Computed values

Crystal & Symmetry & Theory & n(Te 5p) per atom summed over filled states & Tellurium 5p band centre (filled states only, Fermi level at zero) [eV] \\
\hline
CrNiTe4 & P2/m & r2SCAN+rVV10 & 4.2 & -3.02 \\